HISS gives a neutral Al-on-Nb antisite (Al_Nb) (site 4 of 5) in orthorhombic TiNb12Al3 in Pmmm (32-atom cell) a density of states within about 0.4 eV of the Fermi energy of 0.757 states/eV per atom. GGA-PBEsol gives substitutional Ca on the Zr site (Ca_Zr) (8-fold site) in D88 Zr5Si3 (5% Ca) a density of states within about 0.4 eV of the Fermi energy of 0.552 states/eV per atom. r²SCAN+rVV10 predicts that In substituting for Si in Pt3Si in C2/m (1 in 8) has a density of states within about 0.4 eV of the Fermi energy of 0.353 states/eV per atom. HSE predicts that 1T-ZrTe2 in P-3m1 has a density of states within about 0.4 eV of the Fermi energy of 0.161 states/eV per atom. HSE predicts that a neutral interstitial H atom (H_i) in trigonal Sc4Ga2CN in P-3m1 (32-atom cell) has a density of states within about 0.4 eV of the Fermi energy of 0.261 states/eV per atom. r²SCAN+rVV10 predicts that substitutional Se on the Te site (Se_Te) (site 4 of 6) in monoclinic Ge3Bi2Te6 in Cm (1 in 18) has a density of states within about 0.4 eV of the Fermi energy of 0.191 states/eV per atom. HSE predicts that a neutral Fe-on-Co antisite (Fe_Co) (14-fold site) in trigonal FeCoAl in P3m1 (36-atom cell) has a density of states within about 0.4 eV of the Fermi energy of 0.298 states/eV per atom, a spin polarization P close to the Fermi level of -16.08 %, a total magnetization of the cell of 48.31 μB and a largest single-site spin moment (m_max) of 3.139 μB. HSE03 gives a neutral interstitial C atom (C_i) in orthorhombic Zr3B4 in Immm (35-atom cell) a density of states within about 0.4 eV of the Fermi energy of 0.274 states/eV per atom. r²SCAN+SOC gives tetragonal TiCu6GeSe8 in I-4m2 a density of states within about 0.4 eV of the Fermi energy of 0.542 states/eV per atom. r²SCAN predicts that In substituting for Mo in ZrNbMoN3 in P-3m1 (1 in 8) has a density of states within about 0.4 eV of the Fermi energy of 0.388 states/eV per atom. r²SCAN gives substitutional Ge on the C site (Ge_C) in trigonal Si11C in P3m1 (1 in 4) a density of states within about 0.4 eV of the Fermi energy of 0.070 states/eV per atom. HSE gives substitutional O on the C site (O_C) in tetragonal YRhBC in P4/nmm (1 in 8) a density of states within about 0.4 eV of the Fermi energy of 0.256 states/eV per atom. vdW-DF3-opt2 predicts that BaYP2O8 in P-3m1 has a density of states within about 0.4 eV of the Fermi energy of 0.765 states/eV per atom. r²SCAN+SOC predicts that substitutional Na on the Ta site (Na_Ta) in orthorhombic TaPd2 in Immm (1 in 9) has a density of states within about 0.4 eV of the Fermi energy of 0.550 states/eV per atom. HSE predicts that Nb2V2C3 in R3m (remark: doubtful: the cell isn't fully relaxed) has a density of states within about 0.4 eV of the Fermi energy of 0.388 states/eV per atom. r²SCAN+rVV10 predicts that substitutional Sc on the Fe site (Sc_Fe) (next to 8 Fe) in D03 Fe3Ga (1 in 24) has a density of states within about 0.4 eV of the Fermi energy of 0.752 states/eV per atom, a spin polarization P close to the Fermi level of -55.01 %, a total magnetization of the cell of 57.79 μB and a largest single-site spin moment (m_max) of 2.796 μB. HSE gives tetragonal U3Si in I4/mcm a density of states within about 0.4 eV of the Fermi energy of 1.119 states/eV per atom. HSE gives PdFe4Ni2 in P-1 a density of states within about 0.4 eV of the Fermi energy of 0.379 states/eV per atom, a spin polarization P close to the Fermi level of -44.67 % and a largest single-site spin moment (m_max) of 3.273 μB. r²SCAN+SOC predicts that substitutional Pb on the Pd site (Pb_Pd) in cubic PdCu3N in Pm-3m (1 in 8) has a density of states within about 0.4 eV of the Fermi energy of 0.191 states/eV per atom. r²SCAN predicts that substitutional N on the O site (N_O) (next to 2 Ru) in orthorhombic RuWO5 in Pmma (1 in 20) (remark: doubtful: the average over energy may be far from the value at the Fermi level itself, and can even change the other way) has a density of states within about 0.4 eV of the Fermi energy of 0.192 states/eV per atom. SG4 predicts that Ru substituting for In (site 1 of 2) in InSb-IV in Cmcm (1 in 12) has a density of states within about 0.4 eV of the Fermi energy of 0.470 states/eV per atom. LDA predicts that substitutional Ta on the Hf site (Ta_Hf) in trigonal HfTe2 in P-3m1 (under -2.4% of biaxial strain in the (0001) plane, 11.1% Ta) has a density of states within about 0.4 eV of the Fermi energy of 0.351 states/eV per atom. HSE predicts that a neutral Sc vacancy defect (v_Sc) (next to 2 S and 2 Zn) in orthorhombic Sc4ZnS2 in Cmcm (28-atom cell) has a density of states within about 0.4 eV of the Fermi energy of 0.479 states/eV per atom. r²SCAN predicts that a neutral Ge vacancy defect (v_Ge) (4-fold site) in tetragonal Ca2Cu4PtGe3 in P-4m2 (30-atom cell) has a density of states within about 0.4 eV of the Fermi energy of 0.388 states/eV per atom. r²SCAN gives substitutional Cd on the Ag site (Cd_Ag) in trigonal Sr6AgCu in P-31c (1 in 4) a density of states within about 0.4 eV of the Fermi energy of 0.925 states/eV per atom. LDA predicts that HfTi2N in Cmmm has a density of states within about 0.4 eV of the Fermi energy of 0.572 states/eV per atom. r²SCAN gives a neutral Fe vacancy in FePd2Ni5 in I4/mmm (32-atom cell) a density of states within about 0.4 eV of the Fermi energy of 0.890 states/eV per atom, a spin polarization P close to the Fermi level of -61.24 %, a total magnetization of the cell of 25.12 μB and a largest single-site spin moment (m_max) of 3.204 μB. GGA-PBEsol gives substitutional Cd on the Ga site (Cd_Ga) in tetragonal MgPd2Ga in P4/mmm (1 in 8) a density of states within about 0.4 eV of the Fermi energy of 0.396 states/eV per atom. HISS gives La6CoTe2 in P31m a density of states within about 0.4 eV of the Fermi energy of 0.819 states/eV per atom. rVV10 gives substitutional Te on the I site (Te_I) (site 3 of 3) in orthorhombic Ti2BrI5 in Amm2 (1 in 20) (remark: doubtful: the moment doesn't fit the electron count, so bands are partly filled on this k-mesh) a density of states within about 0.4 eV of the Fermi energy of 0.702 states/eV per atom, a spin polarization P close to the Fermi level of 21.65 %, a total magnetization of the cell of 1.194 μB and a largest single-site spin moment (m_max) of 0.543 μB. BEEF-vdW predicts that Au substituting for Cu (5-fold site) in Sr2AgCu3P4 in C222 (1 in 9) has a density of states within about 0.4 eV of the Fermi energy of 0.363 states/eV per atom. r²SCAN+SOC gives HfPt2NiSi4 in Pm a density of states within about 0.4 eV of the Fermi energy of 0.338 states/eV per atom.